compound & symmetry & system & theory & vacuum work function [eV] \\
\hline
MoReSe$_4$ & Pmmn & two-dimensional structure, 2-layer & r2SCAN+D3(BJ) & 4.3 \\
(100)-oriented CeRh$_2$B$_2$C surface & I4/mmm & t$_{film}$ = 3.8 Å & BEEF-vdW & 4.2 \\
(010)-oriented BaPt$_2$InSn surface & P2$_1$/m & t$_{film}$ = 9.3 Å & SCAN+rVV10 & 3.7 \\
(101)-oriented BiTeS$_2$O surface & P4/nmm & t$_{film}$ = 11.3 Å & DFT-HSE06 & 4.9 \\